Computed values

| Compound | Case | Method | Remark | Calculated band gap [eV] |
|---|---|---|---|---|
| an SnS-type monolayer of PbGeSSe (Ge and S above, Pb and Se below) | relaxed from a polar start | HSE06 on r²SCAN+rVV10 geometries | not checked against measurements; another form is lower than the polar one | 1.6 |